formula	system	method	remark	result
Si(111) with a full layer of H, one on each top Si atom	etch step (*Si)GeBr3 + Br(g) → *Si• + GeBr4(g) (Br• breaking the last Ge-Si back bond, from the Ge side), 1.15 nm² cell	r2SCAN+rVV10	the saddle covers only a later part of the step	zero-point correction to the activation barrier (from the adsorbed state) -0.02 eV
alpha-cristobalite SiO₂ (101) surface bearing 4.9 Cl per square nanometre	etch step (*O)3SiCl + H2O(g) → (*O)3Si(OH) + HCl(g) (H2O replacing Cl), 1.63 nm² cell	r2SCAN+rVV10	-	zero-point correction to the activation barrier (from the adsorbed state) -0.04 eV; zero-point correction to the transition-state energy (relative to the separated reactants) 0.02 eV; zero-point correction to the adsorption energy before reaction 0.06 eV; zero-point correction to the reaction energy (from the separated reactants to the separated products) -0.05 eV